Calculated properties

ωB97M-V/SMD//B3LYP-D4 with no outer waters gives [Bi(C6H4O7)(H2O)3]⁻(aq) (distorted pentagonal pyramidal, singlet, ligand bound by 1 alcohol O and 2 carboxyl O; ligand, in any protonation state: citrate) an intrinsic atomic orbital charge on Bi of 1.75 e, an intrinsic atomic orbital charge on the citrate ligand of -3.00 e, a mean intrinsic atomic orbital charge per water ligand of 0.08 e and an intrinsic atomic orbital charge on the most positive H of 0.425 e.